First-principles data

Calculations on ZrPd (Cmcm) (r2SCAN structure, axes a < c < b) with r²SCAN + Boltzmann transport with a constant relaxation time (remark: this method missed its lab check on Hall coefficients for a constant mean free path; the lattice has imaginary phonons at 295 K in one or more functionals) yield an ordinary low-field Hall coefficient R<sub>H</sub> for B ∥ a at 295 K (negative for electrons) of -6.37 ×10⁻¹⁰ m³/C, a normal Hall coefficient at 295 K (low field along b, negative for n-type conduction) of 0.133 ×10⁻¹⁰ m³/C, an ordinary Hall resistivity per unit field ρ<sub>H</sub>/B at 295 K for weak B along c (negative for electron-like conduction) of -4.10 ×10⁻¹⁰ m³/C and a direction-averaged ordinary low-field Hall coefficient R<sub>H</sub> at 295 K (negative for electrons) of -3.45 ×10⁻¹⁰ m³/C.
With PBEsol + Boltzmann transport with a constant mean free path, we obtain for CsCu<sub>4</sub>Se<sub>3</sub> (P4/mmm) (r2SCAN structure) (remark: the same calculation in r2SCAN missed its lab check; so anisotropic that a polycrystal's value can lie far from the mean) an ordinary low-field Hall coefficient R<sub>H</sub> for B ∥ a at 295 K (negative for electrons) of 13.7 ×10⁻¹⁰ m³/C, an ordinary Hall resistivity per unit field ρ<sub>H</sub>/B at 295 K for weak B along c (negative for electron-like conduction) of 8.12 ×10⁻¹⁰ m³/C and a direction-averaged ordinary low-field Hall coefficient R<sub>H</sub> at 295 K (negative for electrons) of 11.8 ×10⁻¹⁰ m³/C.
Calculations on elemental gallium-I (r2SCAN structure, axes a < c < b) with r²SCAN + Boltzmann transport with a constant mean free path (remark: this method missed its lab check; a component's sign depends on the scattering that is assumed; the bands' parts of the mean Hall coefficient nearly cancel, so unequal scattering could change even its sign; so anisotropic that a polycrystal's value can lie far from the mean) yield an ordinary low-field Hall coefficient R<sub>H</sub> for B ∥ a at 295 K (negative for electrons) of -0.725 ×10⁻¹⁰ m³/C, a normal Hall coefficient at 295 K (low field along b, negative for n-type conduction) of 2.20 ×10⁻¹⁰ m³/C, an ordinary Hall resistivity per unit field ρ<sub>H</sub>/B at 295 K for weak B along c (negative for electron-like conduction) of -3.05 ×10⁻¹⁰ m³/C and a direction-averaged ordinary low-field Hall coefficient R<sub>H</sub> at 295 K (negative for electrons) of -0.525 ×10⁻¹⁰ m³/C.
Calculations on C14 LaOs<sub>2</sub> (r2SCAN structure) with HSE06 + Boltzmann transport with a constant relaxation time (remark: the same calculation in r2SCAN missed its lab check on Hall coefficients for a constant mean free path; a component's sign depends on the scattering that is assumed) yield an ordinary low-field Hall coefficient R<sub>H</sub> for B ∥ a at 295 K (negative for electrons) of 1.19 ×10⁻¹⁰ m³/C, an ordinary Hall resistivity per unit field ρ<sub>H</sub>/B at 295 K for weak B along c (negative for electron-like conduction) of -3.57 ×10⁻¹⁰ m³/C and a direction-averaged ordinary low-field Hall coefficient R<sub>H</sub> at 295 K (negative for electrons) of -0.399 ×10⁻¹⁰ m³/C.
Calculations on MoNTa (P4/nmm) (r2SCAN structure) with r²SCAN + Boltzmann transport with a constant relaxation time (remark: this method missed its lab check on Hall coefficients for a constant mean free path; the lattice has imaginary phonons at 295 K in one or more functionals; so anisotropic that a polycrystal's value can lie far from the mean) yield an ordinary low-field Hall coefficient R<sub>H</sub> for B ∥ a at 295 K (negative for electrons) of -1.15 ×10⁻¹⁰ m³/C, an ordinary Hall resistivity per unit field ρ<sub>H</sub>/B at 295 K for weak B along c (negative for electron-like conduction) of -1.23 ×10⁻¹⁰ m³/C and a direction-averaged ordinary low-field Hall coefficient R<sub>H</sub> at 295 K (negative for electrons) of -1.18 ×10⁻¹⁰ m³/C.
Calculations on ordered Mg<sub>0.625</sub>Hg<sub>0.375</sub> (P6<sub>3</sub>/mcm) (r2SCAN structure) with LAK + Boltzmann transport with a constant mean free path (remark: the same calculation in r2SCAN missed its lab check) yield an ordinary low-field Hall coefficient R<sub>H</sub> for B ∥ a at 295 K (negative for electrons) of 4.66 ×10⁻¹⁰ m³/C, an ordinary Hall resistivity per unit field ρ<sub>H</sub>/B at 295 K for weak B along c (negative for electron-like conduction) of 3.85 ×10⁻¹⁰ m³/C and a direction-averaged ordinary low-field Hall coefficient R<sub>H</sub> at 295 K (negative for electrons) of 4.39 ×10⁻¹⁰ m³/C.
Calculations on V2GaC MAX phase (r2SCAN-relaxed structure) with r²SCAN + spin-orbit coupling + Boltzmann transport with a constant mean free path (remark: the same calculation in r2SCAN missed its lab check) yield an ordinary low-field Hall coefficient R<sub>H</sub> for B ∥ a at 295 K (negative for electrons) of -1.82 ×10⁻¹⁰ m³/C, an ordinary Hall resistivity per unit field ρ<sub>H</sub>/B at 295 K for weak B along c (negative for electron-like conduction) of 0.691 ×10⁻¹⁰ m³/C and a direction-averaged ordinary low-field Hall coefficient R<sub>H</sub> at 295 K (negative for electrons) of -0.981 ×10⁻¹⁰ m³/C.
Calculations on Ga<sub>9</sub>Pt<sub>2</sub>Y<sub>3</sub> (Immm) (r2SCAN structure, axes a < b < c) with HSE06 + Boltzmann transport with a constant mean free path (remark: the same calculation in r2SCAN missed its lab check; a component's sign depends on the scattering that is assumed; so anisotropic that a polycrystal's value can lie far from the mean) yield an ordinary low-field Hall coefficient R<sub>H</sub> for B ∥ a at 295 K (negative for electrons) of 5.24 ×10⁻¹⁰ m³/C, a normal Hall coefficient at 295 K (low field along b, negative for n-type conduction) of 1.45 ×10⁻¹⁰ m³/C, an ordinary Hall resistivity per unit field ρ<sub>H</sub>/B at 295 K for weak B along c (negative for electron-like conduction) of -0.849 ×10⁻¹⁰ m³/C and a direction-averaged ordinary low-field Hall coefficient R<sub>H</sub> at 295 K (negative for electrons) of 1.95 ×10⁻¹⁰ m³/C.
With r²SCAN + Boltzmann transport with a constant relaxation time, we obtain for CaCu (P21/m) (r2SCAN structure, axes b < a < c) (remark: this method missed its lab check on Hall coefficients for a constant mean free path; so anisotropic that a polycrystal's value can lie far from the mean) a direction-averaged ordinary low-field Hall coefficient R<sub>H</sub> at 295 K (negative for electrons) of -2.93 ×10⁻¹⁰ m³/C.
With LAK + Boltzmann transport with a constant mean free path, we obtain for SrPd2P2 (I4/mmm) (r2SCAN structure) (remark: the same calculation in r2SCAN missed its lab check; the mean Hall coefficient's sign depends on the scattering that is assumed) an ordinary low-field Hall coefficient R<sub>H</sub> for B ∥ a at 295 K (negative for electrons) of 0.199 ×10⁻¹⁰ m³/C, an ordinary Hall resistivity per unit field ρ<sub>H</sub>/B at 295 K for weak B along c (negative for electron-like conduction) of 0.243 ×10⁻¹⁰ m³/C and a direction-averaged ordinary low-field Hall coefficient R<sub>H</sub> at 295 K (negative for electrons) of 0.213 ×10⁻¹⁰ m³/C.
With PBEsol + Boltzmann transport with a constant relaxation time, we obtain for NaCl-type tin antimonide (r2SCAN structure) (remark: the same calculation in r2SCAN missed its lab check on Hall coefficients for a constant mean free path; without dispersion, so weakly bound layers or chains may lie too far apart) a weak-field ordinary Hall coefficient at 295 K of -1.33 ×10⁻¹⁰ m³/C.
With r²SCAN + Boltzmann transport with a constant relaxation time, we obtain for LaNiGa2 (Cmmm) (r2SCAN structure, axes a < c < b) (remark: this method missed its lab check on Hall coefficients for a constant mean free path; so anisotropic that a polycrystal's value can lie far from the mean) an ordinary low-field Hall coefficient R<sub>H</sub> for B ∥ a at 295 K (negative for electrons) of -0.362 ×10⁻¹⁰ m³/C, a normal Hall coefficient at 295 K (low field along b, negative for n-type conduction) of 0.970 ×10⁻¹⁰ m³/C, an ordinary Hall resistivity per unit field ρ<sub>H</sub>/B at 295 K for weak B along c (negative for electron-like conduction) of 5.41 ×10⁻¹⁰ m³/C and a direction-averaged ordinary low-field Hall coefficient R<sub>H</sub> at 295 K (negative for electrons) of 2.01 ×10⁻¹⁰ m³/C.
With LAK + Boltzmann transport with a constant mean free path, we obtain for T′-La<sub>2</sub>O<sub>4</sub>Pd (I4/mmm) (r2SCAN structure) (remark: the same calculation in r2SCAN missed its lab check; it has a gap, or nearly one, in some functional, so may be no metal; the mean Hall coefficient's sign depends on the scattering that is assumed; may not be converged; so anisotropic that a polycrystal's value can lie far from the mean; numerically unsure, as it hardly conducts in one direction) an ordinary low-field Hall coefficient R<sub>H</sub> for B ∥ a at 295 K (negative for electrons) of 66.2 ×10⁻¹⁰ m³/C, an ordinary Hall resistivity per unit field ρ<sub>H</sub>/B at 295 K for weak B along c (negative for electron-like conduction) of -3.22 ×10⁻¹⁰ m³/C and a direction-averaged ordinary low-field Hall coefficient R<sub>H</sub> at 295 K (negative for electrons) of 43.0 ×10⁻¹⁰ m³/C.
Calculations on B<sub>3</sub>BrLa<sub>2</sub> (P-6m2) (r2SCAN structure) with LAK + Boltzmann transport with a constant relaxation time (remark: the same calculation in r2SCAN missed its lab check on Hall coefficients for a constant mean free path; the mean Hall coefficient's sign depends on the scattering that is assumed) yield an ordinary low-field Hall coefficient R<sub>H</sub> for B ∥ a at 295 K (negative for electrons) of 4.22 ×10⁻¹⁰ m³/C, an ordinary Hall resistivity per unit field ρ<sub>H</sub>/B at 295 K for weak B along c (negative for electron-like conduction) of 31.5 ×10⁻¹⁰ m³/C and a direction-averaged ordinary low-field Hall coefficient R<sub>H</sub> at 295 K (negative for electrons) of 13.3 ×10⁻¹⁰ m³/C.
With r²SCAN + spin-orbit coupling + Boltzmann transport with a constant mean free path, we obtain for InLaPd<sub>2</sub> (P6<sub>3</sub>/mmc) (r2SCAN structure) (remark: the same calculation in r2SCAN missed its lab check) an ordinary low-field Hall coefficient R<sub>H</sub> for B ∥ a at 295 K (negative for electrons) of -2.63 ×10⁻¹⁰ m³/C, an ordinary Hall resistivity per unit field ρ<sub>H</sub>/B at 295 K for weak B along c (negative for electron-like conduction) of -2.03 ×10⁻¹⁰ m³/C and a direction-averaged ordinary low-field Hall coefficient R<sub>H</sub> at 295 K (negative for electrons) of -2.43 ×10⁻¹⁰ m³/C.
Calculations on TaNiGe (Pnma) (r2SCAN structure, axes b < a < c) with r²SCAN + spin-orbit coupling + Boltzmann transport with a constant mean free path (remark: the same calculation in r2SCAN missed its lab check; a component's sign depends on the scattering that is assumed) yield an ordinary low-field Hall coefficient R<sub>H</sub> for B ∥ a at 295 K (negative for electrons) of 4.13 ×10⁻¹⁰ m³/C, a normal Hall coefficient at 295 K (low field along b, negative for n-type conduction) of 2.97 ×10⁻¹⁰ m³/C, an ordinary Hall resistivity per unit field ρ<sub>H</sub>/B at 295 K for weak B along c (negative for electron-like conduction) of 0.223 ×10⁻¹⁰ m³/C and a direction-averaged ordinary low-field Hall coefficient R<sub>H</sub> at 295 K (negative for electrons) of 2.44 ×10⁻¹⁰ m³/C.